DFT results

r²SCAN gives Nd3B2N4 (space group Immm) a ΔH_f of -1.49 eV/atom.
r²SCAN predicts that La3MgZn (space group Cmcm) has a ΔH_f of -0.15 eV/atom.
r²SCAN+U+rVV10 predicts that linarite (PbCu(SO4)(OH)2) has a ΔH_f of -1.36 eV/atom.
r²SCAN predicts that TiFe4Au (space group F-43m) has a ΔH_f of -0.11 eV/atom.
r²SCAN gives Ca2Rh2O7 (space group Fd-3m) a ΔH_f of -1.70 eV/atom.
r²SCAN predicts that FeRuIrGa (space group F-43m) has a ΔH_f of -0.34 eV/atom.
r²SCAN gives Ca3Al4Si6 (space group P-3m1) a ΔH_f of -0.36 eV/atom.
r²SCAN+rVV10 gives C10H20O3S2 (space group P-1) a ΔH_f of -0.24 eV/atom.
r²SCAN predicts that Mg3Ni2AuIn3 (space group P-62m) has a ΔH_f of -0.21 eV/atom.
r²SCAN predicts that Pt2CuSi4 (space group R-3m) has a ΔH_f of -0.33 eV/atom.
r²SCAN gives SrAg3Ti4O12 (space group Im-3) a ΔH_f of -2.38 eV/atom.
r²SCAN predicts that Hf2ZnGe2 (space group C2/m) has a ΔH_f of -0.51 eV/atom.
r²SCAN+U gives ordered Ba0.5Sr3.5CoFe3O12 (space group Amm2) a ΔH_f of -2.13 eV/atom.
r²SCAN gives LiCu3MnS4 (space group P-43m) a ΔH_f of -0.64 eV/atom.
r²SCAN gives Ti8Mo2Ir (space group C2/m) a ΔH_f of -0.26 eV/atom.
r²SCAN+U predicts that Rb2LiUBr6 (space group Fm-3m) has a ΔH_f of -1.87 eV/atom.
r²SCAN+rVV10 predicts that Cs2Bi2NpS6 (space group C2/m) has a ΔH_f of -1.19 eV/atom.
r²SCAN gives Ti4Cu3Ga (space group R-3m) a ΔH_f of -0.19 eV/atom.
r²SCAN gives Ba3MgZn2 (space group P4/mmm) a ΔH_f of -0.12 eV/atom.
r²SCAN+rVV10 gives Ca2LaPaSe6 (space group R3) a ΔH_f of -1.97 eV/atom.
r²SCAN+U gives CrTiO4 (space group P21/c) a ΔH_f of -2.64 eV/atom.
When CdS (wurtzite, P63mc) is measured, the formation enthalpy is -144.3 kJ/mol (298 K). r²SCAN+rVV10 predicts that CdS (space group Pmmn) has a ΔH_f of -0.69 eV/atom.
r²SCAN predicts that CaPt3Si (space group I4mm) has a ΔH_f of -1.02 eV/atom.
r²SCAN+rVV10 predicts that Rb4K2BiSb (space group P-6m2) has a ΔH_f of -0.52 eV/atom.
r²SCAN predicts that Na3CoO2 (space group P42/mnm) has a ΔH_f of -1.26 eV/atom.
r²SCAN predicts that LaPdP (space group I41md) has a ΔH_f of -1.42 eV/atom.
r²SCAN predicts that VMn2Zn (space group P4/mmm) has a ΔH_f of -0.16 eV/atom.
r²SCAN gives Ta3NbCo2 (space group Fmm2) a ΔH_f of -0.16 eV/atom.
r²SCAN+rVV10 gives Sr11P10 (space group I4/mmm) a ΔH_f of -1.21 eV/atom.
r²SCAN gives Fe3Co4 (space group R-3m) a ΔH_f of -0.10 eV/atom.
r²SCAN gives BaSrPdSi3 (space group Fmmm) a ΔH_f of -0.67 eV/atom.
r²SCAN+rVV10 gives NaAg3ZrTe4 (space group P-43m) a ΔH_f of -0.56 eV/atom.